formula, theory, remark, result
Imma MgB7(011) on P3121 Te(10-10), r2SCAN+rVV10 with HSE06 band edges, -, valence offset (film less substrate) -0.50 eV; conduction offset (film less substrate) 1.24 eV
tetragonal Sm2O2Te(101)/titanium dioxide (110) [P42/mnm] heterojunction, r2SCAN+rVV10 with HSE06 band edges, 4f levels left out, valence offset (film less substrate) 2.79 eV; conduction offset (film less substrate) 1.44 eV
tetragonal AlInAs2(001) [zincblende (100)]/orthorhombic barium zinc oxysulfide (010) heterojunction, r2SCAN+rVV10 with HSE06 band edges, -, valence offset (film less substrate) 1.78 eV; conduction offset (film less substrate) -0.20 eV
P42/mnm GeO2(100) on F-43m GaN(100), r2SCAN+rVV10 with HSE06 band edges, -, valence offset (film less substrate) -1.33 eV; conduction offset (film less substrate) -0.59 eV
L-Mg2NF(001)/orthorhombic dicalcium silicide (100) heterojunction, r2SCAN+rVV10 with HSE06 band edges, -, valence offset (film less substrate) -2.58 eV; conduction offset (film less substrate) 0.41 eV
gallium selenide (0001) [P63/mmc]/trigonal aluminum phosphate (0001) heterojunction, r2SCAN+rVV10 with HSE06 band edges, -, valence offset (film less substrate) 3.02 eV; conduction offset (film less substrate) -3.02 eV
Pmc21 AlGaN2(100) [wurtzite (11-20)] on P31c Si3N4(10-10), r2SCAN+rVV10 with HSE06 band edges, -, valence offset (film less substrate) -0.81 eV; conduction offset (film less substrate) -2.57 eV
cubic silicon(110)/tetragonal copper aluminum diselenide (110) heterojunction, r2SCAN+rVV10 with HSE06 band edges, not checked against measurements, valence offset (film less substrate) 0.67 eV; conduction offset (film less substrate) -0.52 eV
cubic silver hexafluoroantimonate (110)/rhombohedral aluminum fluoride (10-14) heterojunction, r2SCAN+rVV10 with HSE06 band edges, -, valence offset (film less substrate) 3.41 eV; conduction offset (film less substrate) -4.00 eV
monoclinic arsenic triselenide (010)/cubic cadmium sulfide (110) heterojunction, r2SCAN+rVV10 with HSE06 band edges, -, valence offset (film less substrate) 0.53 eV; conduction offset (film less substrate) 0.39 eV
cubic cadmium sulfide (110)/cubic aluminum arsenide (110) heterojunction, r2SCAN+rVV10, -, valence offset (film less substrate) -0.91 eV
Fm-3m LiCl(100) on I-42d CuBS2(101), r2SCAN+rVV10 with HSE06 band edges, -, valence offset (film less substrate) -3.71 eV; conduction offset (film less substrate) 1.45 eV
cubic lanthanum oxide (110)/trigonal CaMg2As2(0001) heterojunction, r2SCAN+rVV10 with HSE06 band edges, -, valence offset (film less substrate) -3.15 eV; conduction offset (film less substrate) -0.08 eV
cubic zirconia(110)/hafnium oxide (011) [Pbca] heterojunction, r2SCAN+rVV10 with HSE06 band edges, -, valence offset (film less substrate) 0.70 eV; conduction offset (film less substrate) -0.32 eV
I41/amd ScVO4(100) on R-3m NaYS2(0001), r2SCAN+rVV10 with HSE06 band edges, -, valence offset (film less substrate) -3.54 eV; conduction offset (film less substrate) -2.58 eV
tetragonal magnesium fluoride (101)/rhombohedral molybdenum disulfide (0001) heterojunction, r2SCAN+rVV10 with HSE06 band edges, -, valence offset (film less substrate) -4.65 eV; conduction offset (film less substrate) 3.58 eV
"F-43m SiC(111)A on F-43m BP(111)B, fit 4", r2SCAN+rVV10 with dielectric-dependent hybrid r2SCAN band edges, not checked against measurements, valence offset (film less substrate) -1.33 eV; conduction offset (film less substrate) -0.73 eV
F-43m CuBr(110) on F-43m BeTe(110), r2SCAN+rVV10, not checked against measurements, valence offset (film less substrate) 0.02 eV; conduction offset (film less substrate) -1.15 eV
cubic rubidium auride oxide (110)/cubic calcium telluride (100) heterojunction, r2SCAN+rVV10 with HSE06 band edges, -, valence offset (film less substrate) 1.51 eV; conduction offset (film less substrate) 0.46 eV